Calculated properties

monoclinic CsRbPbS2 (C2/m, No. 12) by r2SCAN+rVV10 → calculated least direct gap 1.49 eV, calculated band gap with spin-orbit coupling 1.17 eV
rhombohedral MnRh3Zn3 (R-3m, No. 166) by DFT-r2SCAN → reflectance (450 nm) 55 %, reflectance (550 nm) 55 %, reflectance (633 nm) 58 %, reflectance (650 nm) 57 %
orthorhombic Cs3InCl4 (Cmcm, No. 63) by r2SCAN+rVV10 → field gradient Vzz (In) -2.11 ×10²¹ V/m², field gradient's asymmetry (In) 0.26, quadrupole coupling size (In) 39.4 MHz, highest NQR line (In) 6.54 MHz
triclinic C10H26Cl2MgN6O8 (P-1, No. 2) by r2SCAN+rVV10 → mean electron mass 5.60 electron masses
orthorhombic YVIr2Sb2 (Pmn21, No. 31) by DFT-r2SCAN → electrons per atom (filled shells, Y 4d) 2.2, band centre from the valence band top (filled shells, Y 4d) -2.46 eV, electrons per atom (filled shells, V 3d) 3.8, band centre from the valence band top (filled shells, V 3d) -1.94 eV, electrons per atom (filled shells, Ir 5d) 8.1, band centre from the valence band top (filled shells, Ir 5d) -2.94 eV
tetragonal Au2ZrGa (I4/mmm, No. 139) by DFT-r2SCAN → volume 18.2 Å³ per atom
tetragonal MgRhIn5 (P4/mmm, No. 123) by DFT-r2SCAN → unscreened plasma energy of free electrons 6.13 eV, least unscreened plasma energy over polarisations 5.86 eV, lowest plasmon 11.80 eV, plasmonic quality −ε1/ε2 at 633 nm 0.81, sunlight absorbed by an opaque piece 25 %, daylight through a 10 nm film 17 %
tetragonal MoFeNi2 (I4/mmm, No. 139) by DFT-r2SCAN → reflectance (450 nm) 62 %, reflectance (550 nm) 60 %, reflectance (633 nm) 59 %, reflectance (650 nm) 59 %
tetragonal Y5Zn2Te (I4/mcm, No. 140) by DFT-r2SCAN → field gradient Vzz (Zn) -4.88 ×10²¹ V/m², field gradient's asymmetry (Zn) 0.50, quadrupole coupling size (Zn) 14.4 MHz, highest NQR line (Zn) 4.13 MHz, field gradient Vzz (Te) -6.36 ×10²¹ V/m², field gradient's asymmetry (Te) 0.00
NiCo3Se4 (P-43m) by DFT-HSE06 → calculated least direct gap 0.80 eV
Ti2NbCo (P4/mmm) by DFT-r2SCAN → magnetisation 0.16 T, spin polarisation at Fermi level -9 %
triclinic C10H10O4 (P-1, No. 2) by r2SCAN+rVV10 → hole mass (at 4° from a) 1.7 m_e, hole mass (at 17° from b) 12 m_e, hole mass (at 15° from the normal to the ab plane) 20 m_e
Hf2AsSe6 (C2/m) by r2SCAN+rVV10 → nearest neighbours (As–Se) 2.64 Å, nearest neighbours (Hf–Se) 2.64 Å
orthorhombic CaMgGa6 (Pmm2, No. 25) by DFT-r2SCAN → electrons per atom (filled shells, Ga 4s) 1.2, band centre from the Fermi level (filled shells, Ga 4s) -6.16 eV, electrons per atom (filled shells, Ga 4p) 2.3, band centre from the Fermi level (filled shells, Ga 4p) -3.66 eV
trigonal Co2GaGe2 (P-3m1, No. 164) by DFT-r2SCAN → electrons per atom (filled shells, Ge 4s) 1.3, band centre from the Fermi level (filled shells, Ge 4s) -9.35 eV, electrons per atom (filled shells, Ge 4p) 2.7, band centre from the Fermi level (filled shells, Ge 4p) -4.58 eV
monoclinic C16H8F6 (C2/c, No. 15) by r2SCAN+rVV10 → mean electron mass 3.80 electron masses